Compound; Space group; Theory; Result
BaAgScTe3; #11; r²SCAN+rVV10; "Ag 4d orbital occupancy per atom 9.9; occupied Ag 4d band center relative to the valence band maximum -4.45 eV; Ba 5p orbital occupancy per atom 6.0; occupied Ba 5p band center relative to the valence band maximum -13.64 eV; Sc 3d orbital occupancy per atom 1.7; occupied Sc 3d band center relative to the valence band maximum -2.42 eV"
PbMo3O6(PO4)2; #11; r²SCAN+U; "Pb 6s orbital occupancy per atom 1.9; occupied Pb 6s band center relative to the valence band maximum -6.09 eV; Pb 6p orbital occupancy per atom 0.7; occupied Pb 6p band center relative to the valence band maximum -4.82 eV; Mo 4d orbital occupancy per atom 3.5; occupied Mo 4d band center relative to the valence band maximum -5.02 eV"
Cs3TeF8; I-42m; DFT-r2SCAN; "Cs 5p orbital occupancy per atom 5.9; occupied Cs 5p band center relative to the valence band maximum -7.13 eV; Te 5s orbital occupancy per atom 1.4; occupied Te 5s band center relative to the valence band maximum -9.48 eV; Te 5p orbital occupancy per atom 1.3; occupied Te 5p band center relative to the valence band maximum -6.53 eV"
C2H4LiN5O6; #15; r²SCAN+rVV10; "C 2p orbital occupancy per atom 2.1; occupied C 2p band center relative to the valence band maximum -4.79 eV; O 2p orbital occupancy per atom 4.6; occupied O 2p band center relative to the valence band maximum -2.68 eV; N 2p orbital occupancy per atom 2.9; occupied N 2p band center relative to the valence band maximum -4.43 eV"
Ni3Mn2W(PO4)6; #1; r²SCAN+U; "P 3p orbital occupancy per atom 1.0; occupied P 3p band center relative to the valence band maximum -5.45 eV; O 2p orbital occupancy per atom 5.0; occupied O 2p band center relative to the valence band maximum -3.47 eV"
MgCdTe2; R3m; r²SCAN+rVV10; "Cd 4d orbital occupancy per atom 10; occupied Cd 4d band center relative to the valence band maximum -8.06 eV; Te 5s orbital occupancy per atom 1.9; occupied Te 5s band center relative to the valence band maximum -10.49 eV; Te 5p orbital occupancy per atom 5.2; occupied Te 5p band center relative to the valence band maximum -1.77 eV"
PtSnS; #29; DFT-r2SCAN; "Pt 5d orbital occupancy per atom 8.8; occupied Pt 5d band center relative to the valence band maximum -3.35 eV; Sn 5s orbital occupancy per atom 1.4; occupied Sn 5s band center relative to the valence band maximum -7.15 eV; Sn 5p orbital occupancy per atom 2.3; occupied Sn 5p band center relative to the valence band maximum -3.50 eV"
TmRu2Si2; I4/mmm; DFT-r2SCAN; "Tm 5d orbital occupancy per atom 1.9; E_F-referenced center of mass of the occupied Tm 5d partial DOS -2.89 eV; Ru 4d orbital occupancy per atom 7.6; E_F-referenced center of mass of the occupied Ru 4d partial DOS -2.52 eV; Si 3p orbital occupancy per atom 2.8; E_F-referenced center of mass of the occupied Si 3p partial DOS -3.66 eV"
TlIO2F2; Pca21; DFT-r2SCAN; "Tl 6s orbital occupancy per atom 1.9; occupied Tl 6s band center relative to the valence band maximum -1.95 eV; Tl 6p orbital occupancy per atom 0.4; occupied Tl 6p band center relative to the valence band maximum -2.90 eV; I 5p orbital occupancy per atom 2.2; occupied I 5p band center relative to the valence band maximum -5.09 eV"
Ba2CuMgSb2F14; #2; r²SCAN+U; "Ba 5p orbital occupancy per atom 6.0; occupied Ba 5p band center relative to the valence band maximum -10.54 eV; Cu 3d orbital occupancy per atom 9.1; occupied Cu 3d band center relative to the valence band maximum -3.29 eV; Sb 5s orbital occupancy per atom 1.7; occupied Sb 5s band center relative to the valence band maximum -5.29 eV"
Mg16HfAl12; #160; DFT-r2SCAN; "Hf 5d orbital occupancy per atom 3.5; E_F-referenced center of mass of the occupied Hf 5d partial DOS -2.02 eV; Al 3p orbital occupancy per atom 3.0; E_F-referenced center of mass of the occupied Al 3p partial DOS -3.33 eV"
MgMnV(PO4)2F2; P1; r²SCAN+U; "O 2p orbital occupancy per atom 5.1; occupied O 2p band center relative to the valence band maximum -4.52 eV; F 2p orbital occupancy per atom 5.7; occupied F 2p band center relative to the valence band maximum -5.39 eV"